| compound | symmetry | theory | remark | bulk-to-shear modulus ratio | longitudinal elastic wave velocity (v_l) [km s⁻¹] | sound velocity v_T (shear mode) [km s⁻¹] | average speed of sound [km s⁻¹] | Θ_D [K] | minimum lattice thermal conductivity [W/m·K] |
|---|---|---|---|---|---|---|---|---|---|
| IrPd5Al6 | Immm | r²SCAN | metallic, and in good metals electrons carry most of the heat | 3.58 | 5.34 | 2.41 | 2.71 | 335 | 0.97 |
| Cu₄TiZn₅ | P4/mmm, tetragonal | r²SCAN | metallic, and in good metals electrons carry most of the heat | 2.50 | 4.99 | 2.55 | 2.85 | 361 | 1.0 |
| HfPt₃Sc₂ | Immm, orthorhombic | r²SCAN | metallic, and in good metals electrons carry most of the heat | 3.06 | 4.17 | 1.99 | 2.24 | 251 | 0.65 |
| Bi2ZnO6 | P-31m | r²SCAN | - | 3.02 | 4.58 | 2.19 | 2.47 | 314 | 0.91 |
| Zr3Ga3Al | C2/m | r²SCAN | metallic, and in good metals electrons carry most of the heat | 1.56 | 5.86 | 3.44 | 3.82 | 429 | 1.0 |
| AlCrO₆V₂ | R3, rhombohedral | r²SCAN+U | - | 2.47 | 8.67 | 4.44 | 4.98 | 697 | 2.2 |
| Bi₃BrLa₅ | P6₃/mcm, hexagonal | r²SCAN+rVV10 | metallic, and in good metals electrons carry most of the heat | 1.69 | 3.55 | 2.04 | 2.27 | 214 | 0.43 |
| CrIrTi₂ | P4/mmm, tetragonal | r²SCAN | metallic, and in good metals electrons carry most of the heat | 1.79 | 5.77 | 3.27 | 3.63 | 444 | 1.2 |
| CLa₅Se₄ | I4, tetragonal | r²SCAN+rVV10 | metallic, and in good metals electrons carry most of the heat | 1.86 | 4.52 | 2.53 | 2.81 | 280 | 0.59 |
| Au2HfAl | Fm-3m | r²SCAN | metallic, and in good metals electrons carry most of the heat | 6.89 | 3.67 | 1.28 | 1.46 | 166 | 0.51 |
| AuRb₃Te₂ | R-3c, rhombohedral | r²SCAN+rVV10 | - | 3.58 | 2.17 | 0.98 | 1.10 | 92 | 0.18 |
| monoclinic cobalt metagermanate | - | r²SCAN+U | - | 2.28 | 6.32 | 3.33 | 3.72 | 496 | 1.5 |
| SrHfRh2 | P4/mmm | r²SCAN | metallic, and in good metals electrons carry most of the heat | 2.40 | 4.06 | 2.10 | 2.35 | 258 | 0.62 |
| BaSrSn2 | Pmc21 | r²SCAN | metallic, and in good metals electrons carry most of the heat | 1.58 | 3.46 | 2.03 | 2.25 | 201 | 0.38 |
| Pt₃Yb₅ | P6₃/mcm, hexagonal | r²SCAN | metallic, and in good metals electrons carry most of the heat | 2.14 | 2.94 | 1.58 | 1.76 | 183 | 0.41 |
| CoFe₄Ga₂ | R-3m, rhombohedral | r²SCAN | metallic, and in good metals electrons carry most of the heat | 2.27 | 5.32 | 2.80 | 3.14 | 406 | 1.2 |
| GeS₄Se₄V₄ | F-43m, cubic | r²SCAN | - | 1.39 | 4.75 | 2.88 | 3.18 | 348 | 0.79 |
| Na2Cu2Si4O11·2H2O | P-1 | r²SCAN | - | 1.94 | 6.27 | 3.46 | 3.86 | 519 | 1.5 |
| Sc2Hf2Co3 | R-3m | r²SCAN | metallic, and in good metals electrons carry most of the heat | 1.81 | 4.60 | 2.59 | 2.88 | 333 | 0.82 |
| LaRu₂YZn | Imm2, orthorhombic | r²SCAN | metallic, and in good metals electrons carry most of the heat | 3.46 | 4.18 | 1.91 | 2.15 | 233 | 0.59 |
| BaBiCoO₄ | P-1, triclinic | r²SCAN+U | - | 1.87 | 2.93 | 1.64 | 1.82 | 205 | 0.49 |
| Zr2Pd2Cu2InAl | P-4m2 | r²SCAN | metallic, and in good metals electrons carry most of the heat | 3.31 | 4.93 | 2.29 | 2.58 | 302 | 0.82 |
| Al₄InTe₇ | Pmn2₁, orthorhombic | r²SCAN+rVV10 | - | 1.58 | 2.82 | 1.65 | 1.83 | 168 | 0.32 |
| Ag₄Al₂Ca | I4/mmm, tetragonal | r²SCAN | metallic, and in good metals electrons carry most of the heat | 2.87 | 4.35 | 2.12 | 2.38 | 268 | 0.68 |